First-principles data

Crystal  Space group  Functional  Result
tetragonal AmCl₄Li  I4₁/a  r²SCAN  energy above hull 0.0 meV/atom; cohesive energy 3.75 eV/atom; density 4.59 g/cm³; formation energy with spin-orbit coupling -2.260 eV/atom
tetragonal Ca₅CdCu₂  I4/mcm  r²SCAN  interband ε2 (0.5 eV) 70; interband ε2 (0.75 eV) 44; interband ε2 (1 eV) 39; interband ε2 (1.25 eV) 21; interband ε2 (1.5 eV) 14; interband ε2 (2 eV) 7.5
monoclinic AgCu₃F₆  C2/m  r²SCAN  log moment slope with log volume 0.11; hydrostatic bulk modulus 49.2 GPa
monoclinic Al₃Ga₂Sr  C2/m  r²SCAN  bulk modulus 59 GPa